Computed values

Cd4O5Zn [R3m, No. 160]
functional: DFT (r2SCAN)
net spin moment: 0.00 μB per atom

Ag5SbS4 [Cmc21]
functional: r2SCANh
net spin moment: 0.00 μB per atom

CdPt15Si8 [I-4m2, No. 119]
functional: DFT (r2SCAN)
net spin moment: 0.00 μB per atom

Hf2NiSi2 [C2/m, No. 12]
functional: DFT (r2SCAN)
net spin moment: 0.00 μB per atom

Ge3LiSbTe5 [P1, No. 1]
functional: hybrid DFT (HSE06)
net spin moment: 0.00 μB per atom

Ni2Pd13 [P-1, No. 2]
functional: DFT (r2SCAN)
net spin moment: 0.45 μB per atom

B24OsTi11 [R-3m, No. 166]
functional: DFT (r2SCAN)
net spin moment: 0.00 μB per atom

Ga2Y2Zn15 [R-3m, No. 166]
functional: r2SCAN+rVV10
net spin moment: 0.00 μB per atom